Calculated properties

Q: What does HSE06 hybrid DFT give for TiRu2PtAl2 (Cmmm)?
A: The volume is 13.8 Å³ per atom.

Q: What does PET-OMat-S (machine-learned potential) give for RhAl (P213)?
A: The volume is 14.0 Å³ per atom.